formula  symmetry  method  computed bandgap energy [eV]
V₂P₂O₇  #15  r2SCAN meta-GGA  2.74